DFT results

With r2SCAN+rVV10 on rescaled rev-vdW-DF2 geometries, we obtain for Mg in place of one Si atom in the top plane of the Co/Si-terminated CoSi2(110) surface (remark: the same calculation in rev-vdW-DF2 missed its lab check on pure metals) a formation energy of substitutional Mg on the Si site (referenced to the elemental solids) of 0.24 eV and an energy of the impurity at this site relative to the same kind of site 3.8 Å deep (negative means more stable here) of -1.21 eV. Calculations on a C atom (bonded to 3 H and C; one of 3 alike) of intact adsorbed dicobalt hexacarbonyl tert-butylacetylene on clean Ru(0001) surface (0.63 nm⁻² coverage) with r2SCAN on r2SCAN+rVV10 geometries (remark: partly dissociated, with a bond stretched by over 18%) yield a ground-state QTAIM charge of C of 0.03 e and a range (max − min) of C 1s shifts over like atoms in the initial-state approximation of 0.18 eV. With TASK, we obtain for near-interfacial N_i defect in a SiO2/Si3N4 stack (on the a-SiO2 side, 1.2 Å from interface 1, bonds: 1 N at charge +3, 3 Si at charge -3) (remark: one site in one model; the defect moves or rebonds away from this site; its depth differs with its charge; the same calculation in HSE06 missed its lab check) a (+1/0) charge transition level above the VBM of amorphous Si3N4 of 0.15 eV and a (0/-1) charge transition level above the VBM of amorphous Si3N4 of 0.98 eV. With r2SCAN on r2SCAN+rVV10 geometries, we obtain for a surface Al atom (bonded to 3 N, and to F of the adsorbate; 0.2 Å above the adsorbate-free surface's top heavy atom) beside reacted MoF6 (split into F4Mo (on Al and N) and 2 × F (on Al)) on bare AlN(10-10) (coverage 1.08 per nm²) (remark: other products may be lower) a ground-state QTAIM charge of Al of 2.43 e and a net Bader charge of the core-ionized aluminum atom, core-hole charge included of 2.78 e. With PBEsol ΔSCF on r2SCAN+rVV10 geometries, we obtain for an N atom (in CH5GaN; bonded to 2 H and Ga; accepting 2 H bonds from N) of the adsorbed product of the step N-GaMe2* + NH3 → N-GaMe(NH2)* + CH4 (earlier: GaMe3 binds at N-H and loses Me as CH4) on GaN(10-10) with one NH2 on each surface Ga atom and one H on each surface N atom (1.01 nm⁻² coverage) (remark: not checked against measurements; the product may have lower forms) an E_B(N 1s) − E_B(N 1s of N bonded to 3 H in gas-phase NH3) of -3.45 eV. Calculations on Ga_In–N_O in bixbyite In2O3 in Ia-3, cubic (charge +2, spin 1/2, on the In site with 6 O at a mean 2.19 Å, about C1 symmetry, nucleus: O with 1 Ga at 2.05 Å and 3 In at 2.16 to 2.20 Å, 2.92 Å from the atom with the most spin) with HSE06 hybrid DFT yield a local p-channel spin population (PAW-sphere projection) of 0.016 electrons. With HSE06 on r2SCAN+rVV10 geometries, we obtain for the HfSe2/In2Te3 heterobilayer with polar α-In2Se3-type In2Te3 (2×2/√3×√3 stacking, 30° rotation, mismatch taken up by the polar layer, its dipole and fourfold-coordinated side facing HfSe2) (remark: not checked against measurements) a calculated bandgap of 0.17 eV. With harmonic transition-state theory on RPBE//rev-vdW-DF2, we obtain for the reaction Al(iPr-amd)(CH3)2* → Al(iPr-amd)(CH3)* + CH3* on Co(0001) (iPr-amd: N,N'-diisopropylacetamidinate) (remark: no saddle, as the path falls straight to the products; the reactant is unbound in this method, so this means little) a log10 of the forward rate constant in s⁻¹ at 200 °C of -8.9, a log10 of the forward rate constant in s⁻¹ at 300 °C of -5.8 and a log10 of the forward rate constant in s⁻¹ at 400 °C of -3.6. Calculations on W on Hf's site next to a vacancy of Zr in HfZrO4 in Pc (polar orthorhombic phase, Hf and Zr in alternate (001) planes, charge -1, spin 1/2, about C1 symmetry, nucleus: O with 2 Hf at 2.16 to 2.29 Å, 2 Zr at 2.18 to 2.27 Å and 1 O at 2.22 Å, 2.22 Å from the atom with the most spin) with PBEsol on HSE06 geometries (remark: this charge is never the stable one) yield an a_iso(¹⁷O) of -37.6 MHz, a ¹⁷O anisotropic hfi parameter (A∥ − a)/2 of -32.6 MHz, a ¹⁷O quadrupole coupling constant of -2.96 MHz and a N↑ − N↓ in the atom's Voronoi cell of 0.204 electrons. With r2SCAN + Landauer transport, we obtain for Ta at the Σ7 (321) symmetric tilt boundary with a [-111] tilt axis in fcc iridium (substitutional solute on the Ir site, 1.21 atoms nm⁻²) (remark: this method missed its lab check on pure metals' clean boundaries; may not be converged) a solute-induced increase in specific grain boundary resistance of 0.033 fΩ m², a specific resistance of 0.788 fΩ m², a R̄ of 61.2 % and a Landauer conductance per unit cross-sectional area of 0.7767 ×10¹⁵ S/m². Calculations on Ta_Zr–V_O in monoclinic O2Zr in P2_1/c, monoclinic (charge -3, on the O site with 3 Zr at 2.05 to 2.16 Å, atom: Ta with 4 O at 2.03 to 2.17 Å and 2 Zr at 2.77 to 2.83 Å, part of the defect) with HSE06 ΔSCF on r2SCAN geometries (remark: such values missed their lab check, which had only other elements; the frozen core may make Ta's shifts 10 to 20% too large; less sure, as charge may have moved towards the hole) yield a Ta 4f binding energy minus that of tantalum substituting for zirconium in charge state +1 of -5.56 eV. With rev-vdW-DF2 + harmonic transition-state theory, we obtain for F out-diffusion at Si-terminated ZrSi2(021) (axes c < a < b, 1.6 F atoms/nm², from its most stable site 2.58 to 5.16 Å deep to that up to 2.58 Å deep) (remark: not checked against measurements; the saddle leads to a state with a displaced host atom) a lg(k/s⁻¹) at 200 °C of 9.4, a lg(k/s⁻¹) at 300 °C of 10.0 and a lg(k/s⁻¹) at 400 °C of 10.5. With r2SCAN-D4//rev-vdW-DF2, we obtain for solid Fe2(C3H6Se2)(CO)6 (C3H6Se2 has SMILES [Se-]CCC[Se-]) (molecular crystal, space group P21, 2 formula units per primitive cell, an ordered model of a disordered crystal) (remark: the same calculation in rev-vdW-DF2 missed its lab check on differences between like compounds) a sublimation energy at 0 K without ZPE of 102.5 kJ/mol, an enthalpy change on sublimation at 298 K of 97.8 kJ/mol and a change in D4 dispersion energy on sublimation (static, gas minus crystal) of 64.5 kJ/mol. With HSE06 on r2SCAN geometries, we obtain for an O atom (bonded to 3 Ga; 3.69 Å from the defect) at an O vacancy (charge +2; the missing O was bonded to 2 Ga; nearest metals Ga at 2.5 Å, Ga at 2.9 Å, Ga at 3.2 Å, Ga at 3.4 Å and Ga at 3.6 Å) in Ga2O3 with an amorphous structure (remark: such values missed their lab check; a learned potential made the glass; includes a lasting rearrangement of the glass) a ¹⁷O quadrupole coupling constant (C_Q) of 4.41 MHz. With HSE06 on r2SCAN geometries, we obtain for ScN in Fm-3m (in shear on (110) along [1-10], other stresses relaxed) (remark: past the first instability in r2SCAN; on a coarse k-mesh that may miss the band edges) a band gap at the r2SCAN maximum stress of 0.91 eV. With HISS, we obtain for interstitial H next to interstitial O in monoclinic HfO2 in P21/c (net spin 1 μB at charge +2 and 0 μB at charge +1, in a metastable form at charge +1) (remark: the pair isn't bound at some charges; one vibration describes it poorly; one charge is only metastable; the host also self-traps holes; from an extrapolated curve; such barriers missed their lab check, and real ones can be far lower) a ΔE_b for hole capture, q = +1 (classical, from potential energy curves along the configuration coordinate) of 0.05 eV and an E_b (Marcus), hole capture, q = +1 of 0.03 eV. Calculations on a Zn atom (neighbours O at 1.95, 1.99, 2.01 and 2.01 Å; nearest metal In at 3.07 Å; 2.89 Å from the defect) at an O vacancy (charge +2; the missing O was bonded to 2 In and 1 Ga; nearest metals In at 1.4 Å, In at 2.5 Å, Zn at 2.9 Å, Ga at 3.0 Å and Zn at 3.3 Å) in amorphous indium gallium zinc oxide with an atomic ratio of In:Ga:Zn = 5:1:3 with HSE06 ΔSCF on r2SCAN geometries (remark: not checked against measurements; a learned potential made the glass; includes a lasting rearrangement of the glass; without the cell's charged background, about 0.2 eV higher per unit of positive charge) yield a Zn 2p core-level binding energy shift relative to the Zn average in the defect-free film of -0.22 eV. Calculations on the etch step *Ti + *OH + HI(g) → *Ti-I + H2O(g) (HI turning OH into H2O) on hydroxylated (001) surface of anatase TiO2 with 4.7 terminal OH per nm² (1.28 nm^2 surface supercell) with r2SCAN+rVV10 (remark: the saddle covers only a later part of the step; the saddle may be that of another motion) yield a q_TS(O) of the reacting atom (Bader) of -1.24 e, a q_TS(I) of the reacting atom (Bader) of -0.63 e and a q_TS(H) of the reacting atom (Bader) of 0.58 e. Calculations on the reaction Rh(EtCp)(CO)2* → Rh(cyclo[C(CHCH3)CHCHCHCH])(CO)2* + H* on Rh(111) precovered with 7.6 CO per nm² (cell cross-section 1.57 nm^2) with optB88-vdW//rev-vdW-DF2 (remark: the same calculation in rev-vdW-DF2 missed its lab check on clean surfaces' barriers; any barrier to entering the layer is left out) yield an apparent activation barrier, referenced to the gas-phase reactant of -2.28 eV. Calculations on rock salt AlN with In on 16.7% of the cation sites and Y on 16.7% of the cation sites (stress-free, one quasi-random Al32In8Y8N48 cell) with DFT (PBEsol) (remark: the same calculation in r2SCAN+rVV10 missed its lab check) yield an energy above the wurtzite phase of 303.3 meV per formula unit. With DFT (PBEsol), we obtain for zinc blende ZnO with Na on 16.7% of the cation sites and B on 16.7% of the cation sites (stress-free, one quasi-random Zn32Na8B8O48 cell) (remark: not checked against measurements) an a lattice parameter of 4.489 Å. Calculations on CHOH adsorbed on Mo(110) precovered with 2.3 (EtCp) per nm² (1.75 nm² cell) with rev-vdW-DF2 (remark: this method missed its lab check on clean surfaces; an adsorbed state may be short-lived; the clean surface's cell may differ in width) yield a coverage-induced change in adsorption energy from the clean surface (positive if weaker) of 0.22 eV. Calculations on the oxidative addition Pt(CH3)2(CO)2(g) + SiH2Cl2(g) → Pt(SiH2Cl)(CH3)2Cl(CO)2(g) with transition-state theory with Eckart tunneling on r2SCAN-D4//ωB97X-D3(BJ) (remark: the same calculation in ωB97M-V missed its lab check on rates; part of the path wasn't followed, so the barrier may be higher; may be far slower at low pressure) yield a log₁₀ of the rate coefficient in cm³ molecule⁻¹ s⁻¹ at 100 °C in the high-pressure limit of -36.6, a log₁₀ of the rate coefficient in cm³ molecule⁻¹ s⁻¹ at 200 °C in the high-pressure limit of -32.1, a log₁₀ of the rate coefficient in cm³ molecule⁻¹ s⁻¹ at 300 °C in the high-pressure limit of -29.2 and a log₁₀ of the rate coefficient in cm³ molecule⁻¹ s⁻¹ at 400 °C in the high-pressure limit of -27.1. With r2SCAN meta-GGA, we obtain for a periodically ordered alloy containing 1 Ga_W per 16 W lattice sites in W in Im-3m, cubic (charge-neutral W15Ga cell with Pm-3m symmetry, uniaxial tensile loading along [100], all other stress components relaxed to zero) an energy relative to the unstrained structure at 15% tensile strain of 257.5 meV per atom and an energy relative to the unstrained structure at 17.5% tensile strain of 313.7 meV per atom. Calculations on initially bare Au(111), after adsorbing 3.4 F per nm² (0.87 nm² cell) with RPBE//r2SCAN+rVV10 (remark: r2SCAN+rVV10 missed its lab check on level shifts) yield a work function of 5.90 eV and a ΔΦ relative to the unmodified surface of 0.90 eV. Calculations on a single tungsten adatom at an A-type step, with its square microfacet, on Cu(111) with transition-state theory on RPBE with r2SCAN+rVV10's prefactor (remark: the same calculation in r2SCAN+rVV10 missed its lab check on barriers; the adatom is metastable, as it's lower once it enters or rearranges the surface; only a scale, as the barrier is under 3 kT) yield a single-path rate of terrace migration by hopping at 25 °C of 6.8e+10 s⁻¹, a single-path rate of terrace migration by hopping at 100 °C of 1.2e+11 s⁻¹, a single-path rate of terrace migration by hopping at 250 °C of 2.3e+11 s⁻¹ and a single-path rate of terrace migration by hopping at 400 °C of 3.3e+11 s⁻¹. With HSE06 on r2SCAN geometries, we obtain for a Ga atom (bonded to 4 O; 3.84 Å from the defect) at an O vacancy holding one H (charge +1; as H on metal; the missing O was bonded to 1 Ga and 2 Zn; nearest metals Ga at 1.7 Å, Zn at 2.0 Å, Zn at 2.2 Å, Zn at 2.9 Å and Zn at 3.8 Å) in amorphous Ga-Zn-O with Ga:Zn = 1:1 (remark: such values missed their lab check; a learned potential made the glass) a ⁷¹Ga NMR quadrupolar coupling parameter C_Q of -14.6 MHz. Calculations on the reaction HfH(cyclo[CCHCHCHCH])* → HfH* + cyclo[CCHCHCHCH]* on Hf/N-terminated HfN(100) with harmonic transition-state theory on optB88-vdW//rev-vdW-DF2 (remark: the same calculation in rev-vdW-DF2 missed its lab check on barriers; DFT didn't follow the whole path) yield a log10 of the forward rate constant in s⁻¹ at 200 °C of -9.3, a log10 of the forward rate constant in s⁻¹ at 300 °C of -5.4, a log10 of the forward rate constant in s⁻¹ at 400 °C of -2.7 and a log10 k_b (s⁻¹ per site, unit coverages) at 300 °C of 8.5. With ωB97X-D3(BJ), we obtain for gaseous Ir(acac)(NH2)2(cod) (acac: acetylacetonate, cod: 1,5-cyclooctadiene) an electric dipole magnitude of 4.45 D. With HISS, we obtain for Au_Si–Si_i in diamond cubic Si in Fd-3m, cubic (M_tot = 1 μ_B at q = 0, M_tot = 0 μ_B at q = -1, metastable state at q = 0) (remark: it has rearranged away from the named sites; one charge is never the lowest (negative U); this method missed its lab check) a (-1/0) charge transition level above the VBM of 0.88 eV and a (-1/0) charge transition level below the CBM of 0.54 eV. With PBEsol on r2SCAN geometries, we obtain for iron diffusion via vacancies in OsAl intermetallic in Pm-3m, cubic (Al-site substitutional–vacancy pair, vacancy also on the Al site) (remark: the same calculation in r2SCAN missed its lab check) a Q at fixed vacancy concentration of 4.27 eV. Calculations on one NH3 molecule in amorphous GeSe2 (at one cell's bottleneck, centred 2.15 Å from the nearest atom of the undisturbed glass, closest contact H to Se 2.62 Å, at the transition state) with r2SCAN+rVV10 (remark: a learned potential made the glass; one of the path's saddles is unconfirmed, so the barrier may be too low; a lower path may be missing) yield a 7th highest harmonic frequency of the guest (host atoms fixed) of 320 cm^-1, a 8th highest harmonic frequency of the guest (host atoms fixed) of 270 cm^-1, a 9th highest harmonic frequency of the guest (host atoms fixed) of 210 cm^-1, a 10th highest harmonic frequency of the guest (host atoms fixed) of 180 cm^-1 and a 11th highest harmonic frequency of the guest (host atoms fixed) of 130 cm^-1.